Computed values

Task: estimate the ωB97X-D3(BJ) result for gaseous W(SiClF2)Cl4.
Answer: dipole moment 0.97 D

Q: What does rev-vdW-DF2 give for SiSiSi/Mo(110)?
A: The shortest adsorbate-to-substrate Si–Mo bond distance is 2.46 angstrom and the adsorbate Si–Si bond length is 2.43 angstrom.